formula	system	method	remark	result
rock-salt SrO with 4 Ba for Sr in 16 formula units	one quasi-random cell, stress-free, space group P1, pseudocubic axes a ≤ b ≤ c	PBEsol	not checked against measurements	lattice constant a 5.221 Å; lattice constant b 5.222 Å; lattice constant c 5.225 Å; volume per formula unit 35.61 Å³; largest deviation of a cell angle from 90° 0.2 degrees
layered hexagonal (held flat) AlN with Zn on 16.7% of the cation sites and Si on 16.7% of the cation sites	clamped to the wurtzite phase's (0001) plane at 0% biaxial strain, one quasi-random Al32Zn8Si8N48 cell	PBEsol	not checked against measurements	lattice constant a 3.105 Å; lattice constant c 4.572 Å
layered hexagonal (held flat) Al0.75Sc0.25N with Si on 8.33% of the cation sites and C on 8.33% of the anion sites	stress-free, one quasi-random Al32Sc12Si4C4N44 cell	r2SCAN+rVV10	not checked against measurements	lattice constant a 3.379 Å; lattice constant c 4.299 Å
polar o-Hf0.5Zr0.5O2 co-doped on the cation sublattice with La (12.5%) and Mo (6.25%)	stress-free, one quasi-random Hf13Zr13La4Mo2O64 cell	HSE06	not checked against measurements; the polar phase is strongly distorted	lattice constant a 5.402 Å; lattice constant b 5.129 Å; lattice constant c 5.156 Å
rutile TiO2 with 1 Ti replaced by La and 1 O by Cl in a supercell of 16 formula units	lowest arrangement found, stress-free, space group P1, the ideal rutile cell's axes a ≤ b	LDA	not checked against measurements; the rutile cell can't hold a distortion that may lower it	lattice constant a 4.654 Å; lattice constant b 4.662 Å; lattice constant c 2.988 Å; volume per formula unit 32.35 Å³; largest deviation of a cell angle from 90° 3.4 degrees
(Ga, F) co-substituted perovskite BaZrO3 (1 Ga on Zr sites and 1 F on O sites per 8 formula units)	lowest arrangement found, stress-free, space group P4, pseudocubic axes a ≤ b ≤ c	r2SCAN+rVV10	not checked against measurements	lattice constant a 4.159 Å; lattice constant b 4.159 Å; lattice constant c 4.198 Å; volume per formula unit 72.64 Å³; mean bond angle at the anions that join octahedra 176.4 degrees
rock salt AlN with Li on 8.33% of the cation sites and Ta on 8.33% of the cation sites	stress-free, one quasi-random Al40Li4Ta4N48 cell	r2SCAN	not checked against measurements	lattice constant a 4.095 Å
anatase TiO2 with 3 Ti replaced by B plus 1 B interstitial per 16 f.u.	lowest arrangement found, stress-free, space group P1, the ideal anatase cell's axes a ≤ b	PBEsol	not checked against measurements	lattice constant a 3.801 Å; lattice constant b 3.820 Å; lattice constant c 9.327 Å; volume per formula unit 33.84 Å³; largest deviation of a cell angle from 90° 1.6 degrees
wurtzite-structure AlN containing 4.17 at.% gallium and 4.17 at.% gadolinium relative to total cations	stress-free, one quasi-random Al44Ga2Gd2N48 cell	r2SCAN	not checked against measurements	lattice constant a 3.142 Å; lattice constant c 5.026 Å
layered hexagonal ZnO with Ga donors on 8.33% of the cation sublattice and compensating metal-site vacancies on 4.17% of it, flat layers imposed	stress-free, one quasi-random Zn42Ga4O48 cell	r2SCAN	-	lattice constant a 3.415 Å; lattice constant c 4.444 Å